Computed values

Q: What does DFT (PBEsol) give for MnNb2Rh3 [P4/mmm] (remark: not the ground state)?
A: The density of states within about 0.2 eV of the Fermi energy is 0.931 states/eV per atom, the degree of spin polarisation around EF is 20.77 %, the shear modulus (VRH average) is 84.25 GPa, the Young's modulus E in the Hill approximation is 224.1 GPa, the elastic modulus C11 is 344.2 GPa and the elastic modulus C12 is 102.7 GPa.